Calculated properties

compound & space group & functional & remark & enthalpy of mixing ΔH_mix from the R-3 end members Li8HfO6 and Na8HfO6 [meV atom⁻¹] \\
\hline
Na5Li3HfO6 & R3 & DFT (r2SCAN) & doubtful: it includes the strain energy of another functional's geometry & 6.130 \\